First-principles data

According to RPBE, monoclinic ordered InP0.5As0.5 (Pm) has a directional harmonic mean hole mass ⟨1/m_h*⟩⁻¹ of 0.080 m_e.

At the PBEsol level, the H_i (q = 0) defect in wurtzite AlN (P6_3mc) (36-atom cell, Al-rich) shows a formation enthalpy of 2.69 eV.

At the r2SCAN level, orthorhombic Fe3Co(010) surface (Cmmm) (6.0 Å film) shows a work function Φ of 4.88 eV.

According to PBE, orthorhombic NiGe(100) surface (Pnma) (10.6 Å film) has a work function Φ of 4.63 eV.

According to LDA, hexagonal YRh5 (P6/mmm) has a calculated energy gap of 0.00 eV. Experiment gives it a band gap of 0 eV (a metal, no gap).

At the PBE+D3(BJ) level, a sheet of HfPtSe2Te2 (Pm) (1 layer) (remark: doubtful) shows a work function Φ of 4.95 eV.

At the HSE06@PBE level, trigonal PbCdSSe(11-20) surface (P3m1) (6.1 Å film) shows a calculated energy gap of 1.76 eV.

At the PBEsol level, the (110) surface of FeNiB (Fmmm) (5.3 Å film) shows a magnetic moment per atom of 0.80 Bohr magnetons per atom.

At the AM05 level, the Ta_Ti defect in hexagonal Na2CuTiS4 (P-6m2) (1 in 4) (remark: doubtful) shows a DOS within ~0.4 eV of E_F of 0.516 states/eV per atom.

According to HSE06, Si-III(110) surface (14.1 Å film, hydrogen-capped) has a calculated lowest direct bandgap of 0.411 eV. In experiments on bulk Si (BC8, Ia-3), the band gap is 0.03 eV (direct).

According to PBE, hexagonal CsRbNi2Cl6 (P-6m2) has a polycrystalline shear modulus in the Voigt-Reuss-Hill approximation of 5.83 GPa, a Young's modulus E in the Hill approximation of 15.51 GPa, a Γ-point frequency of the computational cell's topmost phonon branch of 264.3 cm^-1, a max. atomic spin moment m_s of 1.483 μ_B, an energy of mixing ΔE_mix (reference states: RbNiCl3 and CsNiCl3, both in space group P63/mmc) of 1.900 meV/atom and an isotropic Poisson ratio (VRH) of 0.331.

At the PBEsol level, trigonal InGa5As6(10-10) surface (P31m) (12.1 Å film) shows a calculated energy gap of 1.12 eV.